Calculated properties

We ran r2SCAN+rVV10 on Ba₂LaBiO₆ (Fm3̄m) and found that its cell volume per atom is 17.1 Å³/atom.
When SnSi₅ (I4̄m2) (+2.4% uniaxial strain along [110]) is calculated with r2SCAN, the min. optical phonon freq. at Γ (imag. as negative) is 92.83 1/cm, the direction-averaged lattice contribution to the thermal conductivity at 300 K is 47.55 W/(m·K), the κ_lat ⊥ c at 300 K is 56.20 W/(m·K) and the mean κ_lat of the monoisotopic crystal at T = 300 K is 52.06 W/(m·K).
When TaPt (P4/mmm) is calculated with PBEsol, the cell volume per atom is 15.9 Å³/atom.
When GeSe₂O₆ (P2₁/c) (+0.5% biaxial strain in the (100) plane) is calculated with MACE-MPA-0+D3(BJ) (machine-learned potential) (remark: doubtful: it relaxed to a cell whose proportions differ from the given one's by over 8%), the cell volume per atom is 14.1 Å³/atom.